Crystal & Space group & Case & Method & Remark & Phonon thermal conductivity at 300 K with defect-induced force-constant changes but no mass difference [W/m-K] \\
\hline
4H-SiC & P63mc & Zn on Si's site, 4H polytype, hexagonal (h) Si site, charge -2, no free-carrier scattering, 1e20 defects/cm³, averaged over directions & r2SCAN + T-matrix and Boltzmann transport & this method missed its lab check on dopants that give free carriers; the defect's scattering is probably a little low & 307 \\